Task: estimate the LDA result for a (010) surface slab of Sn<sub>2</sub>Ir<sub>2</sub>Ba (around 12 Å in thickness, indices relative to the ordered structure's axes, outermost Sn exchanged for Pb).
Answer: WF 3.98 eV

Q: What does PBEsol give for the (110) surface plane of CuHf<sub>3</sub> in P4/mmm, tetragonal (slab thickness = 11.0 Å)?
A: The WF is 4.04 eV.

Q: What does r²SCAN+rVV10+SOC give for the (100) surface plane of La<sub>3</sub>GeN in P4/mbm, tetragonal (slab thickness = 7.0 Å)?
A: The WF is 2.64 eV.

Task: estimate the MS1 result for the (100) surface plane of CuIrBa in C2/m, monoclinic (slab thickness = 10.6 Å).
Answer: WF 2.35 eV

Task: estimate the PBEsol result for the (100) surface plane of InRh<sub>2</sub>P in Pmmn, orthorhombic (slab thickness = 5.3 Å).
Answer: WF 4.79 eV

Task: estimate the PBEsol result for the (11-20) surface plane of NiAs-type NbS (slab thickness = 8.1 Å).
Answer: WF 3.95 eV

Task: estimate the PBEsol result for the (010) surface plane of CoMo<sub>2</sub>W<sub>2</sub> in Cm, monoclinic (slab thickness = 4.7 Å).
Answer: WF 4.13 eV

Task: estimate the r²SCAN result for a (110) surface slab of Zn<sub>2</sub>AuZr (approximately 9 Å thick, with Cd on the outermost Zn sites).
Answer: WF 3.88 eV

Q: What does MS-B86bl give for the (110) surface of VNi in P4/mmm (10.6 Å film)?
A: The WF is 4.20 eV.

Q: What does HSE06 give for the (110) surface of CaZn in Pm-3m (10.2 Å film)?
A: The WF is 3.11 eV.

Q: What does r²SCAN give for the (11-20) surface plane of AlV<sub>4</sub>MgC<sub>2</sub> in P-6m2, hexagonal (slab thickness = 5.8 Å)?
A: The WF is 3.60 eV.

Q: What does r²SCAN give for the (101) surface plane of Ir<sub>3</sub>Sc<sub>2</sub>Y in P4/mmm, tetragonal (slab thickness = 12.3 Å)?
A: The WF is 3.48 eV.

Task: estimate the PBEsol result for the (001) surface plane of PtTa in Pmma, orthorhombic (slab thickness = 9.9 Å).
Answer: WF 4.23 eV

Q: What does r²SCAN give for the (010) surface of Ta3TiC3Si in Cm (7.6 Å film)?
A: The WF is 3.74 eV.

Task: estimate the vdW-DF-cx result for the (10-10) surface of LaPdCd in P-62m (19.8 Å film).
Answer: WF 2.41 eV

Q: What does r²SCAN+SOC give for the (110) surface plane of GaZn<sub>2</sub>Hf<sub>2</sub> in Cmmm, orthorhombic (slab thickness = 8.0 Å)?
A: The WF is 3.82 eV.